DFT results

PBEsol run on alpha-cristobalite SiO2 (101) surface carrying 4.9 × 10¹⁴ single silanols/cm², band of the bend of OH bonded to Hf and Si (one mode per cell) at the reacting site after the step Hf-O-H* + SiMe3(NMe2) → Hf-O-SiMe3* + HNMe2 (earlier: HfCl4 binds at O-H and loses Cl as HCl, then H2O replaces the grafted group's Cl with OH, releasing HCl (three times)), 1.6 nm² cell (remark: such values missed their lab check in r2SCAN+rVV10; another conformer than in r2SCAN+rVV10; the product may have lower forms) finished: harmonic wavenumber = 947 1/cm